Simulation summary

Calculations on the etch step (*Ge)2(*GeCl)SiCl + Cl(g) → (*Ge)(*GeCl)SiCl2 + *Ge• (Cl• breaking the Si-Ge back bond, from the Si side) on Si0.5Ge0.5(100) 2×1 with a single Cl bonded to each dimer atom (at a site where one Si atom starts bonded to Cl at 2.04, Ge at 2.38, Ge at 2.39, Ge at 2.46 Å, 1.22 nm² cell) with r2SCAN+rVV10 (remark: not checked against measurements; a structure isn't fully relaxed; its electronic state is in doubt; one random arrangement of the alloy; without the halogen atom's spin-orbit coupling) yield a ΔE from the separated reactants to the product of -1.67 eV. With LAK on r2SCAN geometries, we obtain for an In atom (with a share of the trapped electrons; neighbours O at 2.08, 2.26, 2.28, 2.37 and 2.38 Å; nearest metal Ga at 2.72 Å; 1.91 Å from the defect) at an O vacancy (charge 0; the missing O was bonded to 2 In and 2 Ga; nearest metals Ga at 1.8 Å, In at 1.9 Å, Ga at 2.4 Å, In at 2.6 Å and Ga at 3.4 Å) in a-InGaZnO4 (low density, 5.53 g/cc) (remark: such values missed their lab check, which had only other elements; a learned potential made the glass; the sign means little, as η is near 1) a ¹¹⁵In nuclear quadrupole coupling constant (C_Q) of 186 MHz and an EFG asymmetry parameter η of 0.89. Calculations on C diffusion along the coincidence-site-lattice interface between Cu(111) and N-terminated WC-structured TaN(0001) (matched at 4:3 surface cells, rotated by 30°, TaN strained by -0.6% and -0.6%) with GGA-PBEsol (remark: the same calculation in r2SCAN missed its lab check; an idealized interface) yield a relative stability of substitutional C (energy above the lowest-energy C state there) of 0.00 eV and a relative stability of the C interstitial (energy above the lowest-energy C state there) of 0.25 eV. With HSE06 on r2SCAN geometries, we obtain for c-Si (Fd-3m) at a substitutional Se doping level of 3.9×10²⁰ cm⁻³ (atomic fraction 0.781%) (periodic array of neutral dopants, at the undoped r2SCAN lattice, no spin-orbit coupling) (remark: not checked against measurements; its carriers are neither clearly free nor bound) an EV(doped) − EV(undoped) with the host cores aligned of -0.042 eV, an unfolded weight at the valence band edge Ev of 98 % and a Se contribution to the valence band maximum of 0.7 %. With RPBE//rev-vdW-DF2, we obtain for atomic I adsorbed on Si-terminated NbSi2(10-12) precovered with 11.7 O per nm² (1.53 nm² cell) (remark: the same calculation in rev-vdW-DF2 missed its lab check on clean surfaces; the surface itself rearranges; the layer rearranges into a higher form than its reference, and a lower one may exist; the layer has a lower arrangement that the search missed; may include a further rebuilding of the surface) an adsorption energy ΔE_ads (exothermic negative) of -1.52 eV and a ΔE_ads relative to the clean surface (positive = weaker adsorption) of 0.73 eV. Calculations on Si dangling-bond defect backed by Ge, O and Si, one each, near the interface of HfO2/SiO2 on Si0.75Ge0.25(001) strained to Si (0.6 Å into the Si0.75Ge0.25 from interface 1, the upper (001) face of Si0.75Ge0.25 against SiO2, total charge 0, reaction: Si• + H2O → Si-OH + H) with HSE (remark: one path at one site in one model; the released atom ends up bonded, not free; an end point may not be fully relaxed; the path dips below its start; not checked against measurements) yield a formation energy of the initial state from the neutral dangling bond and gas-phase H2O of 0.09 eV. Calculations on an Al atom (bonded to 5 O at 1.84 to 2.12 Å and 1 As at 2.73 Å; bonded to the added O; 1.4 Å into the amorphous Al2O3 from the interface) at an As dangling bond (backed by one Al, one Ga and one In) with added OH (charge -1; spin moment 1 μB; 0.1 Å into the In0.5Ga0.5As from the interface) in a stack of Al2O3/As-terminated In0.5Ga0.5As(001) with HSE06 ΔSCF (remark: atoms' shifts narrowly missed their lab check; one small model of the interface; the alloy is an ordered stand-in; the mean of any spin-split line; the passivant doesn't stay bonded at the defect; the defect has rebonded away from its first site; the frozen core made Al's shifts 12% off in test molecules) yield a ΔBE (Al 2p, same atom, with defect minus without) of -0.49 eV. With rev-vdW-DF2, we obtain for the band of the antisymmetric C-H stretch of CH3 bonded to N (the lower in wavenumber of 2 such; 2 modes per cell) at the reacting site after the step Hf(NMe2)4 → Hf(NMe2)3* + NMe2* on pristine Ge(100) in the p(2×2) asymmetric-dimer structure (1.3 nm² cell) (remark: the product may have lower forms) a harmonic vibrational frequency (intensity-weighted average) of 2912 cm⁻¹. Calculations on Ga on Al's site next to a vacancy of N in wurtzite AlN in P63mc (charge 0, spin 1/2, about C1 symmetry, nucleus: N with 3 Al at 1.86 to 1.87 Å and 1 Ga at 1.99 Å, 1.99 Å from the atom with the most spin) with DD-PBE0 on HSE06 geometries yield a ¹⁴N Fermi contact hyperfine constant of 25.3 MHz, an axial part b of the ¹⁴N hyperfine interaction (A∥ = a_iso + 2b) of 3.13 MHz, a quadrupolar coupling constant CQ for nitrogen-14 of 0.90 MHz and a spin-up minus spin-down electron count in the atom's Voronoi cell of 0.068 electrons. Calculations on the recoil ejection of TiO3 from the surface of initially bare TiN(100), then modified (N replaced by O: 8.4 per nm²) (kick along the outward normal to the group TiO3 as a whole with ligands that it shared with its neighbours, which has 2 Ti-N and 12 O-Ti bonds to the surface and whose Ti lies 0.36 Å below the highest atom, 0.71 nm² cell at 0 K, one trajectory after a recoil of 23.21 eV, the departing fragment being the kicked atoms with any ligands that hung on them, less any that have broken away) with r2SCAN molecular dynamics yield a kinetic energy of the leaving fragment in the normal direction, t = 7.99 fs of 21.06 eV, a kinetic energy of the leaving fragment in the normal direction, t = 16.32 fs of 17.73 eV, a kinetic energy of the leaving fragment in the normal direction, t = 24.79 fs of 14.17 eV, a kinetic energy of the leaving fragment in the normal direction, t = 34.92 fs of 10.23 eV, a kinetic energy of the leaving fragment in the normal direction, t = 47.18 fs of 6.95 eV and a kinetic energy of the leaving fragment in the normal direction, t = 60.99 fs of 4.84 eV. With ωB97X-D3(BJ), we obtain for gaseous MgH(NEt2) (name: (diethylamido)hydridomagnesium) a stockholder (Hirshfeld) charge on Mg of 0.53 e, a q_Hirshfeld(terminal H on central Mg) of -0.25 e and a net Hirshfeld charge on the diethylamide ligand of -0.27 e. With PBEsol on HSE06 geometries, we obtain for Al on Si's site next to Al on Si's site in Si2N2O in Cmc21 (charge 0, spin 1, about C1 symmetry, nucleus: Si with 1 O at 1.61 Å and 3 N at 1.67 to 1.77 Å, 3.38 Å from the atom with the most spin) a spin-up minus spin-down electron count in the atom's Voronoi cell of -0.004 electrons. With GGA-PBEsol, we obtain for the band of the rock of NH2 bonded to Si (mixed with the motion of the slab's own bonds; Si-N stretch of NH2 bonded to Si; 4 modes per cell) at the reacting site after the step N-H* + HfCl4 → N-HfCl3* + HCl on (101) surface of α-cristobalite SiO2 with 4.9 NH2 groups per nm² (1.6 nm² cell) (remark: not checked against measurements; one of several forms of this termination; the product may have lower forms) an IR intensity per cell with the field normal to the surface of 68 km/mol. With r²SCAN, we obtain for ruthenium on the zinc site (Ru_{Zn}) in zincite (ZnO) (net spin 5 μB at charge +1 and 4 μB at charge 0) (remark: one charge would lose its carrier to a band; the carrier changes its orbital on the way; from an extrapolated curve; such barriers missed their lab check, and real ones can be far lower) a classical barrier for electron capture at charge state +1 (configuration-coordinate diagram) of 0.34 eV, a Marcus activation energy for electron capture by the defect in charge state +1 of 0.33 eV and a ΔEb for h⁺ capture (Marcus), initial charge state 0 of 0.13 eV. With HSE06 ΔSCF, we obtain for a Hf atom (bonded to 6 O at 2.02 to 2.35 Å; bonded to the added O; 0.5 Å into the amorphous HfO2 from the interface) at interstitial O (charge 0; 0.5 Å into the amorphous HfO2 from the interface) in a stack of amorphous HfO2 on amorphous InGaZnO4 (remark: atoms' shifts narrowly missed their lab check; one small model of the interface; the frozen core made Hf's shifts 21% too large in test molecules) a ΔBE (Hf 4f, same atom, with defect minus without) of -0.09 eV. With r²SCAN, we obtain for an O atom (bonded to 3 Ga; 3.87 Å from the defect) at interstitial H (charge -1; as H on metal; nearest metals In at 1.8 Å, In at 2.1 Å, Ga at 2.7 Å, In at 3.2 Å and Ga at 3.4 Å) in a-InGaO (In:Ga = 1:1) (remark: such values missed their lab check; a learned potential made the glass; usually not the lowest form at this charge; includes a lasting rearrangement of the glass) a NQCC C_Q for ¹⁷O of 3.60 MHz and an EFG asymmetry parameter η of 0.65. Calculations on N_{i} diffusion in hexagonal Ti5Si3 in P63/mcm, #193 (at the highest saddle for diffusion in three dimensions, N next to 2 Si and 3 Ti) with r²SCAN (remark: rough, from a coarse k-mesh) yield a V_rel of 5.4 Å^3. With DD-RSH-CAM, we obtain for lead on the zirconium site (Pb_{Zr}) in m-ZrO2 a nearest-neighbour Pb–O distance, charge state 0 of 2.10 Å, an off-center displacement of Pb (charge state 0) of 0.04 Å, a nearest-neighbour Pb–O distance, charge state -2 of 2.25 Å and an off-center displacement of Pb (charge state -2) of 0.13 Å. With LDA, we obtain for O-deficient, Ba-doped monoclinic Hf0.5Zr0.5O2 (P21/c), 6.25% of cation sites holding Ba and 3.12% of O sites empty for charge neutrality (clamped to the polar phase's (111) plane at 0% biaxial strain, in its own lowest orientation, one quasi-random Hf15Zr15Ba2O62 cell) (remark: not checked against measurements) a shortest pseudocubic lattice parameter of 5.099 Å, an intermediate pseudocubic lattice parameter of 5.120 Å and a longest pseudocubic lattice constant of 5.371 Å. Calculations on a free-standing (110) slab of zinc blende (F-43m) GaN, 10 cation layers thick (indexed on a 4.5 × 4.5 × 4.5 Å cell, 2×2 cell, with 3 H2O taken up on each face per 57 Å² cell) with r2SCAN+rVV10 (remark: not checked against measurements) yield an energy relative to bulk wurtzite (P63mc) and isolated H2O at 0 K of 29.0 meV per cation and a ΔE of the parent bulk phase versus wurtzite (P63mc) of 13.6 meV per cation. With r²SCAN, we obtain for Bi at the coincidence interface of Cu(111) with Ti(0001) (substituting on the most compressed Cu site, one solute atom per 0.66 nm², matched at 4:3 surface cells, rotated by 30°, Ti strained by -0.6% and -0.6%) (remark: not checked against measurements; an idealized interface, with no sites tried inside the Ti) an energy change on moving the solute from a substitutional site in bulk Cu to the segregation site of -0.16 eV. With r2SCAN+rVV10, we obtain for a gain peak (mostly the C-H stretch of CH bonded to two C and Ru; the higher in wavenumber of 2 such) in the infrared difference spectrum (after less before, reacting groups only, field normal to the surface, 20 cm-1 line width) of the step RuCp2 → Ru(C5H5)* + C5H5* on uncovered (0001) face of ruthenium (1.0 nm² cell) (remark: such values missed their lab check in r2SCAN+rVV10; the product may have lower forms) a harmonic frequency ω of 3239 cm⁻¹. With PBEsol ΔSCF on r2SCAN+rVV10 geometries, we obtain for a C atom (bonded to 3 H and C; one of 2 alike) of intact adsorbed AlMe2(OiPr) on uncovered (111) face of aluminum (coverage 0.91 per nm²) (remark: not checked against measurements; the hole is probably overscreened in this small cell) a core-level C 1s binding-energy shift (relative to C bonded to 3 H and C in gaseous AlMe2(OiPr), after adding the adsorbate-free surface's work function) of -0.93 eV. Calculations on iridium interstitial in amorphous Si2N2O (charge +2, mean over cells' lowest sites) with r²SCAN (remark: a learned potential made the glass; the guest binds to a flaw of the glass in some cells) yield a Bader charge of Ir of 0.40 e and a spin moment of the whole cell (N↑ − N↓) of 1 Bohr magnetons.